Simulation summary

Formula, Method, Shortest adsorbate-surface Ru-Ru bond length [Å], Shortest O–Ru bond length between adsorbate and surface [Å], Internal Ru-O bond length of the adsorbate [Å]
adsorbed RuO₂ on Ru(0001), rev-vdW-DF2, 2.30, 2.03, 2.01